DFT results

Q: What does DFT (r2SCAN) give for Ta segregant at the coincidence interface between Ir(111) and β-Si$_{3}$N$_{4}$(0001) (interfacial solute density of one atom per 1.60 nm², 25:3 surface cells in coincidence at 30°, Si$_{3}$N$_{4}$ side strained by 3.2% and 3.2%) (remark: this method missed its lab check; an idealized interface, with no sites tried inside the Si3N4; the fracture surfaces are metastable; includes a transfer of charge that parted faces wouldn't have)?
A: The Rice-Wang strengthening energy per solute atom (positive = strengthening, negative = embrittling), solute remaining on the Si$_{3}$N$_{4}$ surface is 3.41 eV and the change in work of separation per unit area, solute on the Si$_{3}$N$_{4}$ fracture surface is 0.34 J/m^2.

Task: estimate the DFT (r2SCAN) result for Cu substituted at Al sites of the NiAl/bcc Ta (110)/(110) coincidence interface (Γ = 1/0.70 atoms/nm², 2:3 interface supercell, twisted by 0°, Ta lattice strained 0.1% and 0.1%) (remark: this method missed its lab check; an idealized interface, with no sites tried inside the Ta; the conductor would break within itself first).
Answer: change in ideal work of separation per segregant atom, Rice-Wang thermodynamic model, segregant on the Ta fracture surface (negative if embrittling) 1.53 eV and W$_{sep}$(segregated) − W$_{sep}$(clean), solute on the Ta free surface 0.35 J/m^2